Computed values

low-density non-crystalline InGaZnO4 (mass density 5.53 g/cm³), Zn atom (neighbours O at 1.96, 1.97, 2.04 and 2.05 Å; nearest metal In at 3.13 Å; 5.34 Å from the defect) at an O vacancy holding one H (charge 0; as H on metal; the missing O was bonded to 2 In and 1 Ga; nearest metals In at 1.7 Å, In at 2.1 Å, Ga at 2.9 Å, Zn at 3.0 Å and Ga at 3.1 Å) by DFT (r2SCAN) (remark: not checked against measurements; a learned potential made the glass; it may ionize in a larger cell; the isotropic part lacks core polarization; this form is never the stable one in HSE06) -> zinc-67 isotropic hyperfine constant 17.4 MHz, smallest-magnitude principal value of the ⁶⁷Zn hyperfine tensor 16.5 MHz, ⁶⁷Zn hyperfine principal value (intermediate in magnitude) 16.8 MHz, ⁶⁷Zn HFC tensor principal value of greatest magnitude 18.9 MHz
amorphous Ga-Zn mixed oxide with a molar Ga-to-Zn ratio of 1:2, O atom (bonded to 1 Ga and 2 Zn at 1.83 to 2.06 Å), melt-quench model no. 5, without defects by LAK on r2SCAN geometries (remark: such values missed their lab check; a learned potential made the glass) -> ¹⁷O quadrupole coupling C_Q (eQV_zz/h) 3.80 MHz
gas-phase reaction Mo(CO)5(NCMe) → Mo(CO)5 + MeCN, NCMe: acetonitrile by a collision-limit estimate on ωB97M(2)//PBE0-D3(BJ) (remark: not checked against measurements) -> log10 of an upper bound on the high-pressure rate constant in s⁻¹ at 200 °C 3.3, log10 of an upper bound on the high-pressure rate constant in s⁻¹ at 300 °C 5.8, log10 of an upper bound on the high-pressure rate constant in s⁻¹ at 400 °C 7.6
H-passivated Si(100)-2×1 surface made up of H–Si–Si–H dimers, band of the rock of CH3 bonded to C (mixed with the rock of CH2 bonded to two C; twist of CH2 bonded to two C; one mode per cell) at the reacting site after the step Si-H* + Ru(EtCp)(dmpd) → Si-Ru(EtCp)* + Hdmpd (dmpd = 2,4-dimethylpentadienyl), in-plane cell area of 1.2 nm² by r2SCAN+rVV10 (remark: the product may have lower forms) -> harmonic frequency 1088 1/cm
YAG (Y3Al5O12) (Ia-3d), Nb on Y's site by r2SCAN with HSE06 band edges (remark: less sure for a partly filled d or f shell; the carriers may be the host's own; a charge may not be stable; the host's gap may be too narrow) -> acceptor ionization energy (−/0) 5.94 eV, (−/0) acceptor level below the conduction band 0.32 eV
low-cristobalite SiO2(101) (single-silanol coverage: 4.9 nm⁻²), band of the Si-O stretch of OH bonded to Hf and Si (one mode per cell) at the reacting site after the step O-H* + HfCp(NMe2)3 → O-Hf(NMe2)3* + CpH, in-plane cell area of 1.6 nm² by DFT (PBEsol) (remark: not checked against measurements; the product may have lower forms; rough, from few k-points) -> IR intensity per cell summed over both in-plane directions 280 km/mol
superlattice of alternating (110) layers of perovskite CaTiO3 and CaHfO3, repeated bilayers of 1 and 1 cation planes, free of stress, P21/c symmetry, pseudocubic axes chosen so that a ≤ b by r2SCAN+rVV10 (remark: this method missed its lab check) -> polar soft-mode frequency ω_SM along a 207 1/cm, soft-mode wavenumber along b 140 1/cm, wavenumber of the soft transverse optical phonon polarised along c 168 1/cm, soft-mode fraction of the ionic dielectric constant along a 0.34, soft-mode fraction of the ionic dielectric constant along b 0.11, fraction of the c-axis ionic permittivity due to the soft mode 0.35
single Cr adatom on H/Ru(0001) (θ_H = 1 ML in fcc hollows) by transition-state theory on RPBE with r2SCAN+rVV10's prefactor (remark: the same calculation in r2SCAN+rVV10 missed its lab check on barriers) -> per-path rate constant for hopping in the lowest-barrier direction at 25 °C 2.6e+08 s⁻¹, per-path rate constant for hopping in the lowest-barrier direction at 100 °C 1.7e+09 s⁻¹, per-path rate constant for hopping in the lowest-barrier direction at 250 °C 1.4e+10 s⁻¹, per-path rate constant for hopping in the lowest-barrier direction at 400 °C 4.7e+10 s⁻¹
Rh(100) with adsorbed C2H6 by optB88-vdW//rev-vdW-DF2 (remark: the same calculation in rev-vdW-DF2 missed its lab check on binding energies) -> ΔG_ads (harmonic approximation, 200 °C, 10 Pa) 0.59 eV, ΔG_ads (harmonic approximation, 300 °C, 10 Pa) 0.79 eV, ΔG_ads (harmonic approximation, 400 °C, 10 Pa) 0.98 eV
CuAl2 (I4/mcm), randomly placed W atoms on Al sites, 11.9 per 100 lattice sites, or 18% of the Al sites by DFT (PBEsol) (remark: a cell changed shape, which a film might not allow) -> minimum interatomic distance r_min for W-W pairs 2.40 angstrom, shortest W–Cu distance 2.53 angstrom, shortest W–Al distance 2.52 angstrom, minimum interatomic distance r_min for Cu-Cu pairs 2.31 angstrom, shortest Cu–Al distance 2.36 angstrom, minimum interatomic distance r_min for Al-Al pairs 2.56 angstrom
bixbyite In2O3(111) with a bridging hydroxyl coverage of 3.4 OH/nm², reaction O-InMe2* + H2O2 → O-InMe(OMe)* + H2O (oxidant's insertion; following O-H* + InMe3 → O-InMe2* + CH4; the grafted In is bonded to one O and one OH of the surface), A = 1.78 nm² per surface cell by transition-state theory on rev-vdW-DF2//r2SCAN+rVV10 (remark: not checked against measurements; a higher saddle may lie on the way; a lower path may exist; other bonds change too; the barrier may be largely the molecule's release from another site) -> lg(r/s⁻¹) per free surface site, gas → TS, 1 Torr, 300 °C 1.5, lg(r/s⁻¹) per free surface site, gas → TS, 1 Torr, 400 °C 1.4, base-10 logarithm of the rate constant (s⁻¹) at 100 °C, with the adsorbed state as the initial state -2.7, base-10 logarithm of the rate constant (s⁻¹) at 200 °C, with the adsorbed state as the initial state 0.5, base-10 logarithm of the rate constant (s⁻¹) at 300 °C, with the adsorbed state as the initial state 2.6, base-10 logarithm of the rate constant (s⁻¹) at 400 °C, with the adsorbed state as the initial state 4.1
amorphous In-Ga mixed oxide with a molar In-to-Ga ratio of 2:1, O atom (bonded to 2 In and 1 Ga; 2.77 Å from the defect) at an O vacancy (charge +2; the missing O was bonded to 3 In and 1 Ga; nearest metals In at 2.4 Å, Ga at 2.5 Å, In at 2.5 Å, In at 2.6 Å and Ga at 3.3 Å) by DFT (r2SCAN) (remark: such values missed their lab check; a learned potential made the glass; includes a lasting rearrangement of the glass) -> ¹⁷O quadrupole coupling C_Q (eQV_zz/h) 3.94 MHz, EFG asymmetry parameter η 0.50
adsorbate-free Pt (111) facet, As atom (bonded to 3 H, and to Pt of the surface) of intact adsorbed AsH3, θ = 0.94 nm⁻² by r2SCAN+rVV10 (remark: at best metastable, as a reacted form is lower) -> bond length d(As-H) 1.50 angstrom, adsorbate–surface As–Pt bond length 2.33 angstrom, height relative to the topmost heavy atom of the surface before adsorption 2.4 angstrom
the aqueous cleavage of the Si-O bond of Si(CH3)2F-OSiH3 (a cluster model of a low-k organosilicate) by water, 3 further explicit waters, in pure water, associative path by DLPNO-CCSD(T)/CBS//B3LYP-D4 plus ωB97M-V/SMD solvation (remark: this method missed its lab check; the change with temperature is unreliable) -> log10 of the reaction rate per bond in 1/s from the Eyring equation for pure water at 80 °C -4.0, log10 of the reaction rate per bond in 1/s from the Eyring equation for pure water at 160 °C -2.5
monoclinic Ga2O3, V_Ga–Ti_Ga complex, most favourable atomic arrangement for each defect charge by hybrid DFT (HSE06) (remark: the supercell may bias an open shell's anisotropy; not checked against measurements) -> change in defect formation energy at -1.5% volumetric strain under hydrostatic deformation, charge state 0 -62 meV, change in defect formation energy at +1.5% volumetric strain under hydrostatic deformation, charge state 0 46 meV, formation enthalpy change of the defect in charge state 0 with -2% equibiaxial strain in the (001) plane -323 meV, formation enthalpy change of the defect in charge state 0 with +2% equibiaxial strain in the (001) plane 315 meV, formation energy relative to the unstrained crystal at -1% strain under [100] uniaxial stress, defect charge 0 -12 meV, formation energy relative to the unstrained crystal at +1% strain under [100] uniaxial stress, defect charge 0 14 meV
2H-MoS2 (P63/mmc), C on Mo's site by hybrid DFT (HSE06) -> zero-phonon line (ZPL) for electron capture at q = 0 0.89 eV, classical activation energy for non-radiative electron capture by a centre of charge 0 1.97 eV
non-crystalline HfO2 carrying 6.7 fluorine atoms per nm² of surface, surface O atom (bonded to 4 Hf; 3.6 Å below the adsorbate-free surface's top heavy atom) beside intact adsorbed HfCl4, θ = 0.84 nm⁻² by PBEsol ΔSCF on r2SCAN+rVV10 geometries (remark: its lab check passed, but had no case like this; one small patch, and a learned potential made the glass; the surface is metastable, as it has a lower form; a bond of the surface opens) -> O 1s binding energy (referenced to the vacuum level of the adsorbate-free surface, calibrated to one measured line) 536.24 eV, O 1s core-level shift with respect to the substrate line 0.46 eV
interstitial H near the interface of HfO2 on Ge(001), 0.1 Å into the Ge from interface 2, the lower (001) face of Ge against HfO2, bonded to 1 O at charge +1, bonded to 1 O at charge -1 by DFT (r2SCAN) (remark: one site in one model; one charge is only metastable; includes a wider rearrangement of the stack; the H stays a proton, with its electrons on the stack's own atoms; its depth differs with its charge; the same calculation in HSE06 missed its lab check) -> thermodynamic transition level ε(+1/0) relative to the Ge valence band maximum 1.90 eV, thermodynamic transition level ε(+1/-1) relative to the Ge valence band maximum 1.05 eV
HfSiO4 (I41/amd, no. 141), H_i–Ti_Hf complex, charge 0, C1 symmetry, local vibrational mode: the 3rd highest of 3, a bend or wag of H across its bond to O, in a phonon gap by PBEsol at r2SCAN's lattice (remark: its lab check passed, but had no case like this) -> harmonic vibrational frequency 740 1/cm
bare WC(0001), ending in W, ordered monolayer of the carboxylic acid C7H6O2 (R-COOH → RCOO* + ½ H2, R = phenyl), areal density 3.9 nm⁻², 2-molecule supercell by optB88-vdW on rev-vdW-DF2 geometries (remark: this kind of calculation missed its lab check; such changes were mostly too negative; noisy by about 0.05 eV; a carboxylate has bent over, and binds through its carbon too; a ring has leant over, and binds through its carbons) -> Φ_coated − Φ_uncoated -1.40 eV
bare (111)-oriented Al, band of the Al-Cl stretch of Cl bonded to Al and Mo (3 modes per cell) at the reacting site after the step MoOCl4 → MoOCl3* + Cl*, in-plane cell area of 1.1 nm² by DFT (PBEsol) (remark: the product may have lower forms) -> mean internuclear distance r of the bonds taking part in the stretch 2.330 angstrom
shorted PbZr0.5Ti0.5O3-based FeCAP (P4mm phase, (001) orientation) with Cu(001) electrodes, 16 cation planes thick, ending in (Zr,Ti)O2 below and PbO above, ordered alloy, fcc Cu strained to fit the film, single domain, polarized toward the top interface, planes counted from the interface that the polarization points away from by r2SCAN+rVV10 (remark: not checked against measurements) -> cation–anion polar displacement along the film normal in cation plane 1 0.37 angstrom, cation–anion polar displacement along the film normal in cation plane 2 0.43 angstrom, cation–anion polar displacement along the film normal in cation plane 3 0.35 angstrom, cation–anion polar displacement along the film normal in cation plane 4 0.46 angstrom, cation–anion polar displacement along the film normal in cation plane 5 0.35 angstrom, cation–anion polar displacement along the film normal in cation plane 6 0.47 angstrom
rutile SnO2, point defect Co_Sn, charge +1, spin 1, about C2v symmetry, nucleus: Sn with 6 O at 2.05 to 2.11 Å, 3.7 Å from the atom with the most spin, mean of 4 alike by r2SCAN on HSE06 geometries (remark: the ground state is unsure; the isotropic part lacks core polarization) -> ¹¹⁹Sn isotropic hyperfine parameter 6.06 MHz, axial component b of the tin-119 hyperfine tensor (A∥ = A_iso + 2b) -0.24 MHz
amorphous Ga-Zn mixed oxide with a molar Ga-to-Zn ratio of 2:1, O atom (bonded to 1 Ga and 2 Zn; 3.56 Å from the defect) at an O vacancy (charge +2; the missing O was bonded to 2 Ga and 1 Zn; nearest metals Ga at 2.3 Å, Zn at 2.3 Å, Ga at 2.4 Å, Ga at 3.1 Å and Ga at 3.4 Å) by LAK on r2SCAN geometries (remark: such values missed their lab check; a learned potential made the glass) -> ¹⁷O quadrupole coupling C_Q (eQV_zz/h) 4.58 MHz